Calculated properties

According to HSE06 (partly with r2SCAN force constants) + T-matrix and Boltzmann transport, an As atom occupying a Te lattice site in zinc-blende TeZn (q = -1, defect density 1×10²⁰ cm⁻³, without phonon-carrier scattering) (remark: the same calculation in r2SCAN missed its lab check on dopants that give free carriers; the defect's scattering is probably a little low) has an average phonon-defect scattering rate at 0.5 THz of 0.023 ns⁻¹, an average phonon-defect scattering rate at 1 THz of 0.54 ns⁻¹, an average phonon-defect scattering rate at 1.5 THz of 6.7 ns⁻¹ and an average phonon-defect scattering rate at 2 THz of 25 ns⁻¹.